We ran GGA-PBEsol on CuIn2PS2 (space group I-4m2, tetragonal) (under an applied pressure of 6 GPa) and found that its volume change is -6.867 %.

When Ba2HfO6Zr (space group P4/mmm, tetragonal) (under an applied pressure of 6 GPa) is calculated with GGA-PBEsol, the volume change is -3.251 %.